## CoAl (Pm-3m), under equibiaxial tensile strain in the (100) plane, relaxed along the normal
DFT-r2SCAN results
remark: run without spin, though a magnetic state lies lower at the highest stress
Co–Co distance for the most elongated neighbor pair under 0% biaxial strain: 2.820 Å
Co–Co distance for the most elongated neighbor pair under 0.8% biaxial strain: 2.842 Å
Co–Co distance for the most elongated neighbor pair under 2% biaxial strain: 2.876 Å
Co–Co distance for the most elongated neighbor pair under 4% biaxial strain: 2.933 Å